First-principles data

## InPd3Sn2 (P-6m2)
r2SCAN-L results
remark: doubtful: it includes the strain energy of another functional's geometry
total energy with respect to the P6/mmm configuration with 60% unlike-atom pairs: 50.64 meV per atom